First-principles data

Formula; Symmetry; Method; Result
Ag3BiCl6; R-3; HSE06; "calculated min. direct gap 4.25 eV; calculated band gap in the presence of spin-orbit coupling 2.99 eV; calculated density 4.60 g/cm^3; energy relative to competing phases 5 meV per atom"
Mg5Zn3Ta4O18; P3; r²SCAN; "shear modulus G 74 GPa; modulus of elasticity 192 GPa"